{"compound": "trigonal ScAl4BN6", "space_group": "P3m1", "method": "GLLB-SC", "calculated E_g [eV]": 4.46}